Cs adatom on a free-standing 1T-PtSe2 monolayer with a nearest-neighbour Se divacancy across the layer, one vacancy in the top and one in the bottom face was studied in rev-vdW-DF2 on r2SCAN+rVV10 geometries (remark: the same calculation in r2SCAN+rVV10 missed its lab check), where its −ΔE_ads at the most stable site, relative to the free atom equals 3.04 eV, its energy at the penetration transition state, referenced to the free atom equals 0.52 eV, its energy change from an adatom on the pristine sheet to the most stable site equals -1.09 eV and its saddle-point energy for permeation through the sheet, relative to an adatom on the pristine sheet equals 2.46 eV.